According to N12, ZrPo (P6_3/mmc) has an average Fermi velocity of 1.808 10⁵ m/s.

According to LDA, CuPd (Pmmn) (cell parameters taken from PdAg) has an average Fermi velocity of 3.569 10⁵ m/s.

At the HSE06 level, ZnAg2Mg (P4/mmm) (remark: doubtful) shows an average Fermi velocity of 12.62 10⁵ m/s.

At the r2SCAN level, B1 lanthanum monosulfide (remark: doubtful) shows an average Fermi velocity of 7.121 10⁵ m/s.

At the TASK level, PdHf2Cr (Fm-3m) (remark: doubtful) shows an average Fermi velocity of 3.222 10⁵ m/s.

At the r2SCAN level, α-NiS (P63/mmc) (-2.25% biaxial strain in the (0001) plane, other dimensions held) (remark: doubtful) shows an average Fermi velocity of 3.538 10⁵ m/s and an energy relative to the unstrained structure of 15.39 meV per atom.

At the TASK level, 3R-niobium disulfide (R3m) (+1% [11-20] uniaxial strain) shows an average Fermi velocity of 2.220 10⁵ m/s.

At the HSE06 level, Ti3Sn (Pm-3m) (-1.6% biaxial strain in the (001) plane) shows an average Fermi velocity of 2.524 10⁵ m/s, an energy relative to the unstrained structure of 2.233 meV per atom and a ⟨σ∥⟩ (tension positive) of -1.390 GPa.

According to PBEsol, SnZn2Au (P4/mmm) (cell parameters taken from AuZn2Ag) (remark: doubtful) has an average Fermi velocity of 11.61 10⁵ m/s.

According to r2SCAN, alpha-Ta2C (P-3m1) (+3.38% shear strain between [1-100] and [0001]) has an average Fermi velocity of 4.579 10⁵ m/s, an energy relative to the unstrained structure of 6.358 meV per atom and a tangential stress of 4.090 GPa.

At the LDA level, α-magnesium ((0001) in-plane biaxial strain of +3%, no out-of-plane cell relaxation) shows an average Fermi velocity of 10.31 10⁵ m/s and a ⟨σ∥⟩ (tension positive) of 2.546 GPa.

According to PBEsol, Nb2MoRu (P4/mmm) (remark: doubtful) has an average Fermi velocity of 3.734 10⁵ m/s.

At the r2SCAN level, Si (silicon) (I4/mmm) (remark: doubtful) shows an average Fermi velocity of 18.25 10⁵ m/s.

At the r2SCAN level, hcp cadmium (under an applied pressure of 3 GPa) (remark: doubtful) shows an average Fermi velocity of 12.70 10⁵ m/s.

At the optB88-vdW level, tetragonal CsO2 (I4/mmm) shows an average Fermi velocity of 0.957 10⁵ m/s.

At the r2SCAN level, AuInSTe (R3m) (remark: doubtful) shows an average Fermi velocity of 3.951 10⁵ m/s.

At the PBEsol level, CdPd3 (Pm-3m) (cell parameters taken from Pd3In) (remark: doubtful) shows an average Fermi velocity of 3.317 10⁵ m/s.

According to PBEsol, MgPd3 (I4/mmm) has an average Fermi velocity of 2.752 10⁵ m/s.

At the r2SCAN level, Cu2PdSi (I-4m2) (remark: doubtful) shows an average Fermi velocity of 7.850 10⁵ m/s.

According to r2SCAN, In2BiS (R-3m) (remark: doubtful) has an average Fermi velocity of 8.320 10⁵ m/s.

At the PBEsol level, alpha-Ti (P63/mmc) (+4.5% shear strain between [0001] and [11-20]) shows an average Fermi velocity of 2.597 10⁵ m/s, an energy relative to the unstrained structure of 4.537 meV per atom and a tangential stress of 1.849 GPa.

At the HSE06 level, Ga2AgPd (P4/mmm) (remark: doubtful) shows an average Fermi velocity of 11.51 10⁵ m/s.

At the revTPSS level, MoZr2Cd (P4/mmm) (remark: doubtful) shows an average Fermi velocity of 3.601 10⁵ m/s.

At the r2SCAN level, NiCaO2 (P4/mmm) (under an applied pressure of 4 GPa) (remark: doubtful) shows an average Fermi velocity of 2.335 10⁵ m/s, a spin polarization P close to the Fermi level of -57.89 % and a max. atomic spin moment ms of 0.411 Bohr magnetons.